## La4RuGe3 (Pmm2)
r²SCAN results
mean Bader basin volume (La): 24.8 Å³
mean Bader basin volume (Ru): 24.7 Å³
mean Bader basin volume (Ge): 28.4 Å³

## GaVF4 (C2/c)
r2SCAN+U results
mean spins with what they induce (V): 2 μB